{"formula": "AgF2", "sg": "I41/a", "xc": "r²SCAN", "maximum altermagnetic splitting ΔE_max [eV]": 0.15, "mean altermagnetic band splitting [eV]": 0.037, "altermagnetic (AM) stabilisation energy ΔE = min(E_non-AM) − min(EAM) [meV per magnetic atom]": 3.0}
{"formula": "FeCl2", "sg": "Cmc21", "xc": "r²SCAN+U", "maximum altermagnetic splitting ΔE_max [eV]": 0.08, "mean altermagnetic band splitting [eV]": 0.019, "altermagnetic (AM) stabilisation energy ΔE = min(E_non-AM) − min(EAM) [meV per magnetic atom]": 0.1}
{"formula": "CoF3", "sg": "C2221", "xc": "r²SCAN+U", "maximum altermagnetic splitting ΔE_max [eV]": 0.21, "mean altermagnetic band splitting [eV]": 0.039, "altermagnetic (AM) stabilisation energy ΔE = min(E_non-AM) − min(EAM) [meV per magnetic atom]": 31.5}
{"formula": "NaV2Se2F", "sg": "I4mm", "xc": "r²SCAN", "maximum altermagnetic splitting ΔE_max [eV]": 0.43, "mean altermagnetic band splitting [eV]": 0.121, "altermagnetic (AM) stabilisation energy ΔE = min(E_non-AM) − min(EAM) [meV per magnetic atom]": 0.1}
{"formula": "NaFe(CN2)2", "sg": "Pnnm", "xc": "r²SCAN", "maximum altermagnetic splitting ΔE_max [eV]": 0.45, "mean altermagnetic band splitting [eV]": 0.076, "altermagnetic (AM) stabilisation energy ΔE = min(E_non-AM) − min(EAM) [meV per magnetic atom]": 38.8}
{"formula": "CrVCl4", "sg": "C2/c", "xc": "r²SCAN+U+rVV10", "maximum altermagnetic splitting ΔE_max [eV]": 0.35, "mean altermagnetic band splitting [eV]": 0.049, "altermagnetic (AM) stabilisation energy ΔE = min(E_non-AM) − min(EAM) [meV per magnetic atom]": 6.3}
{"formula": "MnMoF5", "sg": "C2/c", "xc": "r²SCAN+U", "maximum altermagnetic splitting ΔE_max [eV]": 0.44, "mean altermagnetic band splitting [eV]": 0.082, "altermagnetic (AM) stabilisation energy ΔE = min(E_non-AM) − min(EAM) [meV per magnetic atom]": 2.3}
{"formula": "Fe2O(PO4)", "sg": "I41md", "xc": "r²SCAN+U", "maximum altermagnetic splitting ΔE_max [eV]": 0.56, "mean altermagnetic band splitting [eV]": 0.206, "altermagnetic (AM) stabilisation energy ΔE = min(E_non-AM) − min(EAM) [meV per magnetic atom]": 25.7}
{"formula": "Mn2FeCl6", "sg": "P42/mnm", "xc": "r²SCAN+U", "maximum altermagnetic splitting ΔE_max [eV]": 0.58, "mean altermagnetic band splitting [eV]": 0.102}
{"formula": "CrVICl3", "sg": "C2/c", "xc": "r²SCAN+U+rVV10", "maximum altermagnetic splitting ΔE_max [eV]": 0.31, "mean altermagnetic band splitting [eV]": 0.047, "altermagnetic (AM) stabilisation energy ΔE = min(E_non-AM) − min(EAM) [meV per magnetic atom]": 7.3}
{"formula": "TlW2Cl7", "sg": "P42/mmc", "xc": "r²SCAN+U+rVV10", "maximum altermagnetic splitting ΔE_max [eV]": 0.38, "mean altermagnetic band splitting [eV]": 0.076, "altermagnetic (AM) stabilisation energy ΔE = min(E_non-AM) − min(EAM) [meV per magnetic atom]": 16.0}
{"formula": "CrVI2Br2", "sg": "C2/c", "xc": "r²SCAN+U+rVV10", "maximum altermagnetic splitting ΔE_max [eV]": 0.32, "mean altermagnetic band splitting [eV]": 0.042, "altermagnetic (AM) stabilisation energy ΔE = min(E_non-AM) − min(EAM) [meV per magnetic atom]": 1.3}